PBEsol ΔSCF on r2SCAN+rVV10 geometries run on bare InAs (110) substrate, Al atom (in C2H6Al; bonded to 2 C, and to 2 As of the surface) of the adsorbed product of the step AlMe3 → AlMe2* + Me*, adsorbed at a surface density of 0.64 × 10¹⁴ per cm² (remark: not checked against measurements; the product may have lower forms) finished: Al 2p3/2 core-level shift vs. Al bonded to 3 C in gas-phase Al(CH3)3 = -1.56 eV
DD-PBE0 on r2SCAN geometries run on interstitial Ta in a-SiN:H with 20 at.% H, mean over the most stable site of each cell (remark: not checked against measurements; the glass is a bond-switching model; the guest binds to a flaw of the glass in some cells) finished: charge-state transition level (4+/2+) referenced to the VBM = 1.74 eV
HSE06 ΔSCF on r2SCAN+rVV10 geometries run on α-cristobalite SiO2(101) surface with 4.9 single silanol groups per nm², surface O atom (bonded to H and Si, and to Y of the adsorbate; donating an H bond to O; 0.1 Å below the adsorbate-free surface's top heavy atom) beside the adsorbed product of the step O-Y(C5H5)2* + O3 → O-Y(C5H5)(C5H5O3)* (earlier: YCp3 binds at O-H and loses Cp as CpH), adsorbed at a surface density of 0.61 × 10¹⁴ per cm² (remark: its lab check passed, but had no case like this; the product may have lower forms) finished: binding energy Eb of the oxygen 1s level with respect to the vacuum level of the surface without adsorbates (calibrated to one measured line) = 539.18 eV, XPS chemical shift of O 1s from the substrate component = 1.23 eV
r2SCAN meta-GGA run on In atom dissolved interstitially in amorphous WO3, total cell charge +3, mean over cells of the lowest-energy site (remark: a learned potential made the glass) finished: net atomic charge of In from Bader analysis = 2.13 e, total magnetic moment = 0.0 μ_B
rev-vdW-DF2 run on SF6/Al(111), clean surface, intact molecule, surface coverage 0.91 nm^-2 (remark: the same calculation in r2SCAN+rVV10 missed its lab check; at best metastable, as a reacted form is lower in r2SCAN+rVV10) finished: ΔE_ads (negative means binding) = -0.21 eV
DD-PBE0 run on H interstitial in amorphous In-Ga-Mg-O (In:Ga:Mg = 1:1:1), N = 154 atoms, sample 2 (remark: a learned potential made the glass; not checked against measurements) finished: (+1/-1) transition level below the conduction band minimum (most stable site for each charge state, hydride only for charge -1) = -0.01 eV, depth of the thermodynamic transition level ε(+1/-1) below the CBM, using the most stable site for each charge = 0.30 eV
DFT (PBEsol) run on Si(100)-(2×1), with one H on each dimer atom, band of the symmetric Ir-O stretch of O bonded to C and Ir (mixed with the C-C stretch of CH3 bonded to C; one mode per cell) at the reacting site after the step Si-H* + Ir(acac)3 → Si-Ir(acac)2* + Hacac, 1.2 nm² cell (remark: the product may have lower forms) finished: wave number (harmonic) = 479 cm-1
r2SCAN meta-GGA run on Ni substituting for Ti at the (113) twin boundary in C54 TiSi2, substituting for Ti 3.5 Å from the boundary plane, one solute atom per 0.72 nm², with a the shortest axis and c the longest (remark: not checked against measurements) finished: energy of the segregated solute minus that of the solute on a substitutional site in bulk TiSi2 = -0.44 eV